Ag2Sn in P-62m by GGA-PBEsol → density of states within about 0.4 eV of the Fermi level 0.305 states/eV per atom
Cu$_2$NiCo in No. 10 by HSE06 hybrid DFT → density of states within about 0.4 eV of the Fermi level 0.309 states/eV per atom, spin polarisation near the Fermi level -32.86 %, largest spin moment on one atom 2.134 μB
Sn$_4$SiGe$_3$ in No. 25 by HSE06 hybrid DFT → density of states within about 0.4 eV of the Fermi level 0.057 states/eV per atom
VNbS$_5$ in No. 11, tantalum substitutional on vanadium (Ta$_{V}$), sublattice concentration 1/4 by GGA-PBEsol → density of states within about 0.4 eV of the Fermi level 0.287 states/eV per atom, spin polarisation near the Fermi level 19.92 %, net spin moment of the cell 5.537 μB, largest spin moment on one atom 1.852 μB
GaV$_4$C$_3$ in No. 194, sulfur substitutional on carbon (S$_{C}$) (site 1 of 2), 5.56% S doping by HSE12s → density of states within about 0.4 eV of the Fermi level 0.335 states/eV per atom
AuLa$_2$Sb$_4$ in No. 115, tin substitutional on antimony (SnSb) (site 2 of 3), 6.25% Sn doping by r2SCAN meta-GGA → density of states within about 0.4 eV of the Fermi level 0.424 states/eV per atom
CuLaO$_3$ in No. 74, neutral oxygen self-interstitial (O$_{i}$), supercell size: 40 atoms by HSE06 hybrid DFT → density of states within about 0.4 eV of the Fermi level 0.241 states/eV per atom
L12 Rh$_3$Nb, platinum substitutional on rhodium (PtRh), 3.7% Pt doping by r2SCAN meta-GGA → density of states within about 0.4 eV of the Fermi level 0.566 states/eV per atom
A15 Mo3Al in Pm-3n, Bi substituting for Mo, 16.7% Bi by DFT-LDA → density of states within about 0.4 eV of the Fermi level 0.733 states/eV per atom
Zn$_2$AgPd$_9$ in No. 123, neutral vacancy on the zinc sublattice (VZn), supercell size: 48 atoms by r2SCAN meta-GGA → density of states within about 0.4 eV of the Fermi level 0.845 states/eV per atom
Zn$_3$Ba$_4$ in No. 166, neutral vacancy on the barium sublattice (VBa) (7-fold site), supercell size: 28 atoms by r2SCAN meta-GGA → density of states within about 0.4 eV of the Fermi level 1.020 states/eV per atom
CuPdYLa in No. 216 by r2SCAN meta-GGA → density of states within about 0.4 eV of the Fermi level 0.694 states/eV per atom
Hf2TaTiO8 in C222 by GGA-PBEsol → density of states within about 0.4 eV of the Fermi level 0.396 states/eV per atom, spin polarisation near the Fermi level 48.69 %, largest spin moment on one atom 0.469 μB
Cu$_3$Au$_2$Pt in No. 12, neutral interstitial oxygen (O$_{i}$), supercell size: 36 atoms by r2SCAN meta-GGA → density of states within about 0.4 eV of the Fermi level 0.320 states/eV per atom
C3MoTi2W in P1, Ti-site Sc (Sc(Ti)) (site 2 of 2), 1 in 8 by GGA-PBEsol → density of states within about 0.4 eV of the Fermi level 0.372 states/eV per atom
NiAs-type SnPt in No. 194, germanium substitutional on tin (GeSn), 25% Ge doping by optB88-vdW → density of states within about 0.4 eV of the Fermi level 0.395 states/eV per atom